{"compound": "Pt(111) surface with a 1/4 ML (2×2) oxygen overlayer in fcc hollow sites", "system": "C atom (in C5H4N; bonded to N and C, and to O of the surface) of reacted pyridine (split into C5H4N (on O and Pt) and H (on Pt)), θ = 0.94 nm⁻²", "method": "r²SCAN ΔSCF on r²SCAN+rVV10 geometries", "remark": "not checked against measurements; other products may be lower", "core-level C 1s binding-energy shift (relative to C bonded to H, N and C in gaseous pyridine, after adding the adsorbate-free surface's work function) [eV]": 0.87, "initial-state part of the C 1s shift (relative to C bonded to H, N and C in gaseous pyridine, after adding the adsorbate-free surface's work function) [eV]": 3.15, "final-state (screening) part of the C 1s shift (relative to C bonded to H, N and C in gaseous pyridine, after adding the adsorbate-free surface's work function) [eV]": -2.28}
{"compound": "cubic lanthanum(III) oxide", "space_group": "Ia-3", "system": "Ar_i center", "method": "r²SCAN with HSE06 band edges", "remark": "the carriers may be the host's own; a lower state may be missing; such peaks were too low in GaN", "emission peak energy for radiative hole capture in charge state -1 [eV]": 3.58}
{"compound": "5-layer MoSe2 with AbA BcB AbA BcB CaC stacking", "system": "stacking written from the bottom layer up, anion sites capitalized", "method": "rev-vdW-DF2", "remark": "not checked against measurements; sensitive to the choice of valence shells", "separation of the closest atomic planes of layers 1 and 2 (numbered bottom to top) [Å]": 3.154, "separation of the closest atomic planes of layers 2 and 3 (numbered bottom to top) [Å]": 3.156, "separation of the closest atomic planes of layers 3 and 4 (numbered bottom to top) [Å]": 3.156, "separation of the closest atomic planes of layers 4 and 5 (numbered bottom to top) [Å]": 3.154}
{"compound": "substitutional Cl on the O site in amorphous In-Ga-O (In:Ga = 1:5)", "system": "site-averaged, EF at the CBM, relative to ½Cl2 and ½O2", "method": "HISS", "remark": "a learned potential made the glass; not checked against measurements", "formation energy at charge +1 [eV]": 2.96}